Simulation summary

| compound | space group | case | functional | remark | result |
|---|---|---|---|---|---|
| Hf2GaN | R3m | - | GGA-PBEsol | - | electronic DOS in a window of about ±0.2 eV centered on the Fermi energy 0.350 states/eV per atom; mean Fermi speed 5.098 10⁵ m/s; Hill shear modulus 110.0 GPa; Young's modulus (Voigt–Reuss–Hill average) 270.9 GPa; elastic constant C11 316.6 GPa; elastic constant C12 83.20 GPa |
| indium orthovanadate-I | - | Mn on the In site (Mn_In) (site 2 of 2), 1/4 substitution | r²SCAN | - | total magnetic moment per cell 4 μB; largest on-site spin moment 3.446 μB |
| PtNi2Co8 | C2/m, no. 12 | - | HSE | doubtful: it includes the strain energy of another functional's geometry | mixing enthalpy with respect to C2/m Co8Ni3 and C2/m Co8Pt3 18.99 meV per atom |
| Au3Ag2In3 | P63/mcm | Zn substituting for Ag, 1 in 8 | GGA-PBEsol | - | ΔE_sub -0.05 eV |